crystal, system, method, remark, result
bare α-Al2O3(0001), "reaction AlMe2(OiPr) → AlMe(OiPr)* + Me* (dissociative adsorption), 1.37 nm² cell", HSE06-D3(BJ)//r²SCAN+rVV10, not checked against measurements, "adsorption energy prior to reaction (negative values indicate binding) -5.17 eV; energy of reaction from isolated reactants to product -5.19 eV; reaction energy referenced to the separated reactants, for the most favourable site found -5.23 eV"
"dried amorphous SiO2 surface with strained, exposed Si and a free OH density of 1.4 nm⁻²", "Hf atom (bonded to 10 C and 2 Cl, and to O of the surface) of intact adsorbed HfCp2Cl2, θ = 0.69 nm⁻²", HSE06 ΔSCF on r²SCAN+rVV10 geometries, "its lab check passed, but had no case like this; one small patch, and a learned potential made the glass; the surface is metastable, as it has a lower form; its calibration, in a metal, may not carry over; less sure for a transition metal in a compound", "Hf 4f7/2 binding energy (referenced to the vacuum level of the adsorbate-free surface, calibrated to one measured line) 22.99 eV"
regular Si–Si bond with an extra O near the interface of SiO2 on Si0.25Ge0.75(001) at its own relaxed lattice constant, 0.7 Å from interface 2 on the Si0.25Ge0.75 side, HSE, one site in one model; one charge is only metastable; its rebonding leaves an atom further out short of a bond; this method missed its lab check, (0/-1) charge transition level above the VBM of Si0.25Ge0.75 2.57 eV; (0/-2) charge transition level above the VBM of Si0.25Ge0.75 1.71 eV; (-1/-2) charge transition level above the VBM of Si0.25Ge0.75 0.85 eV
amorphous In-Ga oxide (In:Ga = 2:1), "In atom (bonded to 5 O; 3.85 Å from the defect) at an O vacancy (charge +2; the missing O was bonded to 2 In and 1 Ga; nearest metals Ga at 2.0 Å, In at 2.2 Å, In at 2.6 Å, In at 3.0 Å and Ga at 3.4 Å)", r²SCAN, "such values missed their lab check, which had only other elements; a learned potential made the glass", C_Q (e²qQ/h) of ¹¹⁵In -118 MHz; asymmetry η_Q of the quadrupole coupling tensor 0.73
amorphous In2O3, "O atom (bonded to 4 In at 2.18 to 2.28 Å) (the lower in coupling of 2 such), defect-free, quenched sample 5", HSE06 on r²SCAN geometries, "such values missed their lab check; a learned potential made the glass; the sign means little, as η is near 1", ¹⁷O C_Q -2.38 MHz
"amorphous C96H54 (a-C:H, [H] = 36 at.%)", "reaction C=C + NH3 → C(NH2)-CH of one molecule with one C=C bond, at the bond with the most stable TS found", r²SCAN+rVV10, "barely checked against measurements; the glass is a bond-switching model; probably about 0.2 eV too low, to judge by coupled cluster on molecules", E_act with respect to the molecule's most favorable state next to the bond 2.09 eV
"rearranged form of amorphous HfO2 with F, then modified (O replaced by 2 F: 1.7 per nm²)", "recoil ejection of HfF from the surface, HfF kicked collectively along the outward normal, 5 Hf–O + 2 Hf–F bonds to the surface, Hf depth 3.35 Å below the top atom, cell area 1.19 nm², 0 K", r²SCAN molecular dynamics, not checked against measurements; a learned potential made the glass, est. post-escape outward K.E. of HfF3O (recoil energy 19.78 eV) 1.65 eV; est. post-escape outward K.E. of HfF3O (recoil energy 28.88 eV) 9.71 eV
Zr-site-substituted SrZrO3 in the perovskite structure (2 Hf per 8 f.u.), "single SQS realization in space group P21/m, no external stress, a ≤ b ≤ c in the pseudocubic frame", PBEsol on r²SCAN+rVV10 geometries, not checked against measurements, mean Z*_aa(Sr) 2.46 e; mean Born effective charge Z*_bb of Sr 2.52 e; ⟨Z*_cc⟩ of Sr 2.52 e; mean Z*_aa(Hf) 5.71 e; mean Born effective charge Z*_bb of Hf 5.92 e; ⟨Z*_cc⟩ of Hf 5.81 e
amorphous Ga-Zn oxide (Ga:Zn = 1:2), "Zn atom (bonded to 4 O; 3.62 Å from the defect) at interstitial H (charge -1; as a hydroxyl; nearest metals Ga at 2.3 Å, Zn at 2.4 Å, Ga at 2.6 Å, Ga at 2.7 Å and Zn at 2.8 Å)", r²SCAN, "such values missed their lab check; a learned potential made the glass; it may ionize in a larger cell; metals trap two of the electrons, and in HSE06 such forms are almost never as stable as charge +1", zinc-67 quadrupolar coupling C_Q 16.0 MHz; asymmetry η_Q of the quadrupole coupling tensor 0.83
rupture of the Si–N linkage of Si(CH3)(OH)2-NHSiH3 (a molecular model of SiCN) on attack by HF together with H3PO4 in water, associative route in 1 M pre-associated etchant with 3 extra explicit solvent waters, ωB97M-V/SMD//B3LYP-D4, this method missed its lab check, "relative Gibbs energy of the pre-reactive complex (25 °C, separated reactants as zero) 15.8 kJ mol⁻¹; G_rel of the Si–F bond-forming, H-transfer transition state TS1 (25 °C, zero at separated reactants) 35.2 kJ mol⁻¹; ΔG_IM relative to the sum of the isolated reactants (adduct intermediate, T = 25 °C) -6.1 kJ mol⁻¹; free energy of the second transition state (Si–N bond breaking) relative to the isolated reactants at 25 °C -3.0 kJ mol⁻¹; ΔG(separated reactants → product complex) at 25 °C -51.2 kJ mol⁻¹"
"surface reaction SiF4* → SiF3* + F* over IrSi(011), Si-terminated, axes b < a < c, with a preadsorbed Si density of 15.3 per nm²", in-plane cell area 1.57 nm², RPBE//rev-vdW-DF2, the surface itself rearranges; the layer is metastable; DFT didn't follow the whole path; it binds differently on the clean surface, "transition-state destabilisation relative to the clean surface, both energies referenced to the gas (positive = less stable) 0.12 eV"
elementary step CH3NH* → CH2NH* + H* on the Al/Cu-terminated θ-CuAl2(101) surface, -, harmonic transition-state theory on rev-vdW-DF2, this method missed its lab check on barriers, "200 °C forward rate constant, log10(k/s⁻¹) -0.5; 300 °C forward rate constant, log10(k/s⁻¹) 1.8; 400 °C forward rate constant, log10(k/s⁻¹) 3.5; log10 of the reverse rate constant in s⁻¹ at 300 °C, per site at unit coverages 6.1"
amorphous indium gallium zinc oxide with an atomic ratio of In:Ga:Zn = 2:1:3, "O atom (bonded to 2 In and 2 Zn; 3.09 Å from the defect) at interstitial H (charge -1; as H on metal; nearest metals Zn at 1.5 Å, Zn at 1.8 Å, Zn at 1.9 Å, Zn at 2.9 Å and Zn at 3.4 Å)", LAK on r²SCAN geometries, such values missed their lab check; a learned potential made the glass; usually not the lowest form at this charge; includes a lasting rearrangement of the glass, ¹⁷O C_Q -1.24 MHz
Si3≡Si• dangling bond near the HfSiO4/Si(001) interface, "0.6 Å into the Si from interface 1, the upper (001) face of Si against HfSiO4, total charge 0, reaction: Si-H → bare Si + H on a nearby anion", r²SCAN, one path at one site in one model; the end is hardly a minimum; only H's modes are counted; the same calculation in HSE06 missed its lab check, "forward-barrier shift from zero-point motion with hydrogen -0.077 eV; ZPE correction to the forward barrier (D) -0.054 eV; ZPVE correction to the reverse reaction barrier with H -0.119 eV; zero-point vibrational energy correction to the reverse activation barrier, deuterium isotope -0.084 eV; change in reaction energy due to zero-point energy, for hydrogen 0.042 eV; zero-point energy correction to the reaction energy, with deuterium 0.030 eV"
a-InZnO (In:Zn = 1:5), "Zn atom (bonded to 4 O; 3.78 Å from the defect) at interstitial H (charge +1; as a hydroxyl; nearest metals Zn at 2.2 Å, Zn at 2.3 Å, Zn at 2.5 Å, Zn at 2.8 Å and Zn at 2.9 Å)", LAK on r²SCAN geometries, such values missed their lab check; a learned potential made the glass, zinc-67 quadrupolar coupling C_Q 18.6 MHz
cleavage of the Si–Ge bond by aqueous F⁻ in the SiF3-Ge(SiH3)3 cluster model of SiGe, "associative pathway, 3 additional explicit waters, etchant concentration 1 mol/L", ωB97M-V/SMD//B3LYP-D4, this method missed its lab check, "relative free energy ΔG of the adduct IM1 at 25 °C (separated reactants taken as zero) -26.5 kJ mol⁻¹; G(TS2) − ΣG(isolated reactants) for the Si–O bond-forming step at 25 °C -11.0 kJ mol⁻¹; Gibbs energy ΔG of the 2nd intermediate (addition complex) relative to the infinitely separated reactants at 25 °C -20.9 kJ mol⁻¹; Gibbs free energy change from the isolated reactants to transition state 3 (silicon–germanium bond scission) at 25 °C -9.1 kJ mol⁻¹; free energy of the third intermediate, with the bond cleaved and a new group attached to the centre, with respect to the isolated reactants at 25 °C -18.9 kJ mol⁻¹; ΔG(I4) relative to reactants at infinite separation, bond broken, new group on the center, 25 °C -15.0 kJ mol⁻¹"